Computed values

Formula, Case, Method, Remark, Thermodynamic threshold energy at 0 K [eV]
gas-phase dissociative electron attachment e⁻ + Ti(CF3)(OMe)3 → Ti(OMe)3 + CF3⁻, -, PBE0-D3(BJ)//ωB97X-D3(BJ), not checked against measurements, 0.97
the gas-phase ion-pair formation e⁻ + BF(OH2) → B(OH2)⁺ + F⁻ + e⁻, -, ωB97M-V//ωB97X-D3(BJ), not checked against measurements; the neutral has a lower form, 10.47
dissociative ionization of gaseous Pt(CO)3(PH3) to Pt(CO)2(PH3)⁺ + CO + 2e⁻ by electron impact, -, ωB97M-V//ωB97X-D3(BJ), not checked against measurements, 8.30
reaction CHFBrI(g) + e⁻ → CHBrI⁺(g) + F⁻(g) + e⁻, -, PBE0-D3(BJ)//ωB97X-D3(BJ), not checked against measurements, 9.14
gas-phase dissociative ionization e⁻ + InCpMe2 → InMe2⁺ + Cp + 2 e⁻, -, r²SCAN-D4//ωB97X-D3(BJ), not checked against measurements, 8.33
gas-phase ion-pair formation e⁻ + SiH2(thf) → SiH2⁻ + THF⁺ + e⁻, thf: tetrahydrofuran, PBE0-D3(BJ)//ωB97X-D3(BJ), not checked against measurements, 8.81
the gas-phase dissociative electron attachment e⁻ + V(iPr)Cl3 → VCl3 + iPr⁻, -, B2GP-PLYP-D3(BJ)//ωB97X-D3(BJ), not checked against measurements; spin-contaminated, 1.88
reaction IrOI(g) + e⁻ → IrI⁺(g) + O⁻(g) + e⁻, -, r²SCAN-D4//ωB97X-D3(BJ), not checked against measurements; a ground state's spin is unsure, 12.25
the gas-phase ion-pair formation e⁻ + dioxane → C4H7O2⁺ (SMILES [CH]1COCCO1) + H⁻ + e⁻, "parent molecule: 1,4-dioxane", r²SCAN-D4//ωB97X-D3(BJ), not checked against measurements, 9.69
dissociative ionization of gaseous IrCl3(OH) to IrCl3⁺ + OH + 2e⁻ by electron impact, -, CCSD(T)//ωB97X-D3(BJ), not checked against measurements; a ground state's spin is unsure, 11.92
CFBr2⁺ formation from gas-phase CF2Br2 (e⁻ + CF2Br2 → CFBr2⁺ + F + 2e⁻), -, ωB97M-V//ωB97X-D3(BJ), -, 12.83
"dissociative electron ionisation of an isolated GeFCl3 molecule giving neutral GeFCl2, Cl⁺ and 2 outgoing electrons", -, ωB97M-V//ωB97X-D3(BJ), not checked against measurements, 16.83
gas-phase dissociative electron attachment e⁻ + SnMeBr3 → SnMeBr2 + Br⁻, -, CCSD(T)//ωB97X-D3(BJ), not checked against measurements, -0.05
gas-phase dissociative ionization e⁻ + AlH(NEtMe) → AlH + NEtMe⁺ (rearranged) + 2 e⁻, -, B2GP-PLYP-D3(BJ)//ωB97X-D3(BJ), not checked against measurements, 7.68
reaction ZnHCl(g) + e⁻ → ZnCl⁺(g) + H⁻(g) + e⁻, -, ωB97M-V//ωB97X-D3(BJ), not checked against measurements, 11.54
gas-phase ion-pair formation e⁻ + Ru(CO)4(NMe3) → Ru(CO)4⁻ + NMe3⁺ + e⁻, -, r²SCAN-D4//ωB97X-D3(BJ), not checked against measurements, 6.45
dissociative ionization of gaseous Fe(CO)4 to Fe(CO)3⁺ + CO + 2e⁻ by electron impact, -, r²SCAN-D4//ωB97X-D3(BJ), not checked against measurements; a ground state's spin is unsure, 9.51
the gas-phase dissociative ionization e⁻ + IrBr3 → IrBr2⁺ + Br + 2 e⁻, -, PBE0-D3(BJ)//ωB97X-D3(BJ), not checked against measurements; a ground state's spin is unsure, 11.60
the gas-phase dissociative ionization e⁻ + SiMe3(NEt2) → SiMe3⁺ + NEt2 + 2 e⁻, -, B2GP-PLYP-D3(BJ)//ωB97X-D3(BJ), not checked against measurements, 10.19
dissociative electron attachment to gas-phase SOBr2 yielding SBr2⁻ + O, -, CCSD(T)//ωB97X-D3(BJ), not checked against measurements, 1.95
the gas-phase dissociative electron attachment e⁻ + CH2FCN → CH2CN⁻ + F, parent molecule: fluoroacetonitrile, ωB97M-V//ωB97X-D3(BJ), not checked against measurements, 2.66
WOS⁺ formation from gas-phase WO2S (e⁻ + WO2S → WOS⁺ + O + 2e⁻), -, CCSD(T)//ωB97X-D3(BJ), not checked against measurements, 14.64
gas-phase ion-pair formation e⁻ + ZrCp(NMe2)2 → Zr(NMe2)2⁺ + Cp⁻ + e⁻, -, PBE0-D3(BJ)//ωB97X-D3(BJ), not checked against measurements, 8.07
the gas-phase dissociative ionization e⁻ + As(OEt)3 → As(OEt)2⁺ + OEt + 2 e⁻, -, ωB97M-V//ωB97X-D3(BJ), not checked against measurements; a structure keeps a stray imaginary mode, 9.99
the gas-phase dissociative ionization e⁻ + BCl2(OPh) → BCl2⁺ + OPh + 2 e⁻, -, PBE0-D3(BJ)//ωB97X-D3(BJ), not checked against measurements, 12.18
the gas-phase dissociative electron attachment e⁻ + Hf(NEt2)3 → Hf(NEt2)2⁻ + NEt2, -, B2GP-PLYP-D3(BJ)//ωB97X-D3(BJ), not checked against measurements; spin-contaminated, 4.00
the gas-phase dissociative electron attachment e⁻ + InMe(nPr) → InMe⁻ + nPr, -, r²SCAN-D4//ωB97X-D3(BJ), not checked against measurements, 0.59
gas-phase dissociative electron attachment e⁻ + SiPhF3 → SiPhF2 + F⁻, -, B2GP-PLYP-D3(BJ)//ωB97X-D3(BJ), not checked against measurements, 3.59
reaction V(O)H2(g) + e⁻ → V(O)H⁺(g) + H⁻(g) + e⁻, -, PBE0-D3(BJ)//ωB97X-D3(BJ), not checked against measurements, 9.96
gas-phase dissociative electron attachment e⁻ + Hf(OMe)4(OH2) → Hf(OMe)3(OH2) + OCH3⁻, -, ωB97M-V//ωB97X-D3(BJ), not checked against measurements, 3.68
gas-phase dissociative ionization e⁻ + YH(NHMe)2 → Y(NHMe)2⁺ + H + 2 e⁻, -, PBE0-D3(BJ)//ωB97X-D3(BJ), not checked against measurements, 8.16
gas-phase dissociative ionization e⁻ + CoCp(CO)(PH3) → CoCp(CO)⁺ + PH3 + 2 e⁻, -, PBE0-D3(BJ)//ωB97X-D3(BJ), not checked against measurements; the double hybrid and the other functionals disagree; a ground state's spin is unsure, 8.09